{"formula": "Al2Hf3B4", "sg": "R32, no. 155", "xc": "r²SCAN", "remark": "doubtful: the cell and its end members may not have kept one structure", "formation energy referenced to the P6/mmm phases of HfB2 and HfAl2 [meV atom⁻¹]": 280.1}